formula & symmetry & functional & remark & alloy formation enthalpy from the Fm3̄m parent compounds UBi and YBi [meV atom⁻¹] \\
\hline
YUBi₂ & P4/mmm & DFT-HSE06 & doubtful & 128.4 \\